DFT results

## SrPd₂As₂P₂ (space group Immm, no. 71)
r2SCAN results
remark: doubtful: the cell and its end members may not have kept one structure
formation energy referenced to the I4/mmm phases of SrPd₂P₄ and SrPd₂As₄: 27.47 meV/atom